| Crystal | Space group | Case | Method | Direction-averaged hole mass mh (harmonic mean) [m_e] |
|---|---|---|---|---|
| CsBiF4 | R-3m | under 3 GPa pressure | r2SCAN | 1.780 |